Computed values

1. GaAlSb2 in R3m, at 0.5 GPa: DFT-PBE lattice parameter a 4.386 Å, c lattice constant 21.46 Å, density 4.742 g/cm^3, average distance from each atom to its closest neighbor 2.684 Å, mean bond length between the Sb site and its 4 nearest neighbours 2.685 Å
2. MoSe₂, nanosheet, under an in-plane biaxial strain of +1%: RPBE energy difference ΔE with respect to the unstrained lattice 2.480 meV/atom, avg. in-plane σ2D (tension > 0) 1.209 N/m
3. ordered Sc₀.₂₅Al₀.₇₅N in P4̄3m, No. 215, at 4 GPa: DFT-PBEsol lattice parameter a 4.468 Å, density 3.386 g/cm^3, average distance from each atom to its closest neighbor 1.920 Å, mean bond length between the Sc site and its 4 nearest neighbours 2.035 Å
4. BiNbTe4 in P-6m2: r²SCAN+rVV10 density of states within about 0.2 eV of the Fermi energy 0.835 states/eV per atom